Computed values

Vanadium (V, which isn't a vacancy) on Al's site in wurtzite AlN [P63mc] (net spin 2 μB at charge 0 and 3 μB at charge -1) was studied in HISS, where its mass-weighted structural difference ΔQ = (Σ mi ΔR_i²)^½ between charge states 0 and -1 equals 0.96 amu^½ Å and its maximum ionic displacement between the 0 and -1 charge states equals 0.11 Å.
Within DD-r2SCAN, a Be–B defect pair (Be_Ga–B_Ga) in wurtzite gallium nitride [P6_3mc, #186] (overall spin moment 1 μB when the defect charge is 0, 0 μB when it is -1) (remark: the pair isn't bound at some charges) is found to have a mass-weighted structural difference ΔQ = (Σ mi ΔR_i²)^½ between charge states 0 and -1 of 2.67 amu^½ Å and a maximum ionic displacement between the 0 and -1 charge states of 0.47 Å.
A Cd substitutional on Zr in monoclinic zirconia [P2_1/c, #14] (overall spin moment 1 μB when the defect charge is +1, 0 μB when it is 0) was studied in DD-r2SCAN (remark: the same atoms are lower as another defect), where its mass-weighted structural difference ΔQ = (Σ mi ΔR_i²)^½ between charge states +1 and 0 equals 2.67 amu^½ Å and its maximum ionic displacement between the +1 and 0 charge states equals 0.18 Å.
Within HISS, Na on In's site in zinc-blende InP [F-43m] (net spin 1 μB at charge -1 and 0 μB at charge -2) is found to have a mass-weighted structural difference ΔQ = (Σ mi ΔR_i²)^½ between charge states -1 and -2 of 3.88 amu^½ Å and a maximum ionic displacement between the -1 and -2 charge states of 0.34 Å.
A Ge vacancy in quartz-type germanium dioxide (overall spin moment 1 μB when the defect charge is -3, 0 μB when it is -4) was studied in DD-r2SCAN (remark: one charge is never the lowest (negative U); an unsure charge correction), where its mass-weighted structural difference ΔQ = (Σ mi ΔR_i²)^½ between charge states -3 and -4 equals 10.27 amu^½ Å and its maximum ionic displacement between the -3 and -4 charge states equals 0.80 Å.
Within DFT-HSE06, a vacancy of Hf in HfZrO4 [Pc] (net spin 1 μB at charge -3 and 0 μB at charge -4) (remark: one charge is never the lowest (negative U)) is found to have a mass-weighted structural difference ΔQ = (Σ mi ΔR_i²)^½ between charge states -3 and -4 of 3.45 amu^½ Å and a maximum ionic displacement between the -3 and -4 charge states of 0.30 Å.
Within HISS, a vacancy–C defect pair (V_O–C_Si) in low quartz (silica) (total spin moment of 0 μB in the +2 charge state and 1 μB in the +1 charge state, with a metastable structure in the +1 charge state) (remark: one charge is never the lowest (negative U); an unsure charge correction) is found to have a mass-weighted structural difference ΔQ = (Σ mi ΔR_i²)^½ between charge states +2 and +1 of 2.56 amu^½ Å and a maximum ionic displacement between the +2 and +1 charge states of 0.37 Å.
Within DD-r2SCAN, interstitial Ta in zinc-blende GaAs [F-43m] (net spin 3 μB at charge +2 and 2 μB at charge +1) is found to have a mass-weighted structural difference ΔQ = (Σ mi ΔR_i²)^½ between charge states +2 and +1 of 2.55 amu^½ Å and a maximum ionic displacement between the +2 and +1 charge states of 0.10 Å.
Interstitial Fe in monoclinic HfO2 [P21/c] (net spin 3 μB at charge +3 and 4 μB at charge +2) was studied in HISS, where its mass-weighted structural difference ΔQ = (Σ mi ΔR_i²)^½ between charge states +3 and +2 equals 2.11 amu^½ Å and its maximum ionic displacement between the +3 and +2 charge states equals 0.14 Å.
Within HISS, F on O's site next to a vacancy of O in α-Al2O3 [R-3c] (net spin 0 μB at charge -1 and 1 μB at charge -2) (remark: the same atoms are lower as another defect) is found to have a mass-weighted structural difference ΔQ = (Σ mi ΔR_i²)^½ between charge states -1 and -2 of 1.97 amu^½ Å and a maximum ionic displacement between the -1 and -2 charge states of 0.22 Å.
Within HISS, a vacancy of Sn in rutile SnO2 [P42/mnm] (net spin 1 μB at charge -1 and 2 μB at charge -2, in a metastable form at charge -1) (remark: may be a broken-symmetry spin state; one charge is never the lowest (negative U)) is found to have a mass-weighted structural difference ΔQ = (Σ mi ΔR_i²)^½ between charge states -1 and -2 of 2.90 amu^½ Å and a maximum ionic displacement between the -1 and -2 charge states of 0.16 Å.
A Cu substitutional on Ti in anatase titanium dioxide (overall spin moment 5 μB when the defect charge is +2, 4 μB when it is +1) was studied in DD-r2SCAN (remark: the same atoms are lower as another defect), where its mass-weighted structural difference ΔQ = (Σ mi ΔR_i²)^½ between charge states +2 and +1 equals 2.48 amu^½ Å and its maximum ionic displacement between the +2 and +1 charge states equals 0.20 Å.